Computed values

In-Ga-O in the amorphous phase (In:Ga at. ratio 1:1), 36 Ga atoms, pristine, quenched model 7 by r2SCAN (remark: not checked against measurements; a learned potential made the glass) -> standard deviation over atoms of the initial-state Ga 1s shift 0.25 eV, lowest initial-state Ga 1s binding-energy shift (relative to their mean) -0.44 eV, highest initial-state Ga 1s binding-energy shift (relative to their mean) 0.60 eV